First-principles data

* EuMg2Au [#63]: DFT (r2SCAN) density of states within about 0.4 eV of the Fermi level 1.583 states/eV per atom, spin polarisation near the Fermi level 69.18 %, largest spin moment on one atom 6.909 μB
* MgHg4STe4 [#119], +0.75% isotropic strain within the (001) plane: DFT (r2SCAN) volume 33.2 Å³ per atom
* Al2BP3 [#156], -1.5% isotropic strain within the (0001) plane: DD-PBE0 calculated smallest direct gap 2.058 eV
* Pb2SnS3 [#71], +1% isotropic strain within the (010) plane: BLYP calculated band gap 0.48 eV
* InAl3P2Sb2 [#160], +1.5% biaxial strain parallel to (0001), zero out-of-plane strain: r2SCAN+D4+SOC calculated band gap 0.64 eV
* Fe2NiPd [C2/m]: PBEsol+SOC magnetic moment 1.59 μB per atom
* In3Ga3NAs5 [#25]: DFT (r2SCAN) volume 23.2 Å³ per atom
* Ba2Sr2CuPdO4Se2 [#119]: LAK (remark: doubtful: it includes the strain energy of another functional's geometry) energy of mixing from BaSrCuO2Se and BaSrPdO2Se in the I4/mmm structure -1.595 meV/atom
* RbH2I [#59], in the unit cell of CsH2I: HSE06+D3 (remark: without LO-TO splitting) highest zone-center phonon 4336 cm⁻¹
* YAuSi [#186]: DFT (PBEsol) density of states within about 0.2 eV of the Fermi level 0.441 states/eV per atom
* LaTaO4 [Cmc21], -3.6% biaxial strain in the (010) plane: RS-DDH+SOC calculated smallest direct gap 5.824 eV
* Hf2GaC [#166]: hybrid DFT (HSE06) elastic constant C13 69.13 GPa, elastic constant C33 256.5 GPa, elastic constant C44 90.22 GPa, Poisson's ratio (Hill average) 0.217, longitudinal speed of sound in a polycrystal 4.995 km/s, transverse speed of sound in a polycrystal 3.003 km/s
* Sc4Zn3Al [#166]: DFT (LDA) density of states within about 0.2 eV of the Fermi level 0.839 states/eV per atom
* MoCu2Ni [P4/mmm], on the lattice of MoRu2Ni: DFT (PBEsol) lowest optical phonon at the zone centre (negative if imaginary) 113.1 cm⁻¹
* ZnGa2Se2S2 [#5]: HISS+SOC electron effective mass 0.20 electron masses
* CaRhO6I [#149], in the unit cell of BaRhO6I: DFT (r2SCAN) (remark: without LO-TO splitting) highest zone-center phonon 603 cm⁻¹
* ordered Ta0.5Nb0.5N [#26]: PET-OMAD-S (machine-learned potential) bulk modulus 232 GPa
* BaS2 [#71], +3.6% isotropic strain within the (010) plane: hybrid DFT (HSE06) lowest optical phonon at the zone centre (negative if imaginary) 98.01 cm⁻¹
* HfVC [Pmn21]: DFT (r2SCAN) density of states within about 0.2 eV of the Fermi level 0.644 states/eV per atom, Drude plasma energy (mean over directions) 3.719 eV, resistivity times mean free path, ρλ (mean over directions) 11.96 10⁻¹⁶ Ω m²
* BaAuIn3 [I4mm]: PET-OMat-S (machine-learned potential) formation energy -0.50 eV per atom
* SrMnCoP2 [#119]: DFT (r2SCAN) density of states within about 0.2 eV of the Fermi level 0.500 states/eV per atom
* NaAlPH [#186], P = 10 GPa: DFT (r2SCAN) lowest optical phonon at the zone centre (negative if imaginary) 118.9 cm⁻¹, mean electronic relative permittivity 5.613, long-wavelength refractive index (mean over directions) 2.369, birefringence (extraordinary less ordinary index) -0.325
* PtIr3Ge2Si2 [#38]: LAK density of states within about 0.2 eV of the Fermi level 0.481 states/eV per atom
* LiI2 [#2]: DFT (PBEsol) (remark: without LO-TO splitting) highest zone-center phonon 312 cm⁻¹
* CdSnGeO5 [C2/c]: hybrid DFT (HSE06) volume 12.9 Å³ per atom
* Rb2InScS4 [#164]: PET-MAD-S 1.6 (machine-learned potential) formation energy -1.58 eV per atom
* Ca3Zn2Ga [#123], -1% isotropic strain within the (100) plane: hybrid DFT (HSE06) calculated band gap 0.00 eV
* SrIn2I4 [#12]: DD-r2SCANH+SOC calculated band gap 3.60 eV
* L11 PtCu [R-3m]: vdW-DF-cx resistivity times mean free path, ρλ (in the basal plane) 6.712 10⁻¹⁶ Ω m², resistivity times mean free path, ρλ (along c) 14.90 10⁻¹⁶ Ω m²
* Mo2Si [#140], strained +5.4% in shear between [100] and [001]: DFT (PBEsol) lowest optical phonon at the zone centre (negative if imaginary) 138.1 cm⁻¹
* In5AlN5As [#156]: PET-OMAD-S (machine-learned potential) lowest optical phonon at the zone centre (negative if imaginary) 26.24 cm⁻¹
* Zr2Ag3 [#129]: PET-MAD-S 1.6 (machine-learned potential) lowest optical phonon at the zone centre (negative if imaginary) 51.48 cm⁻¹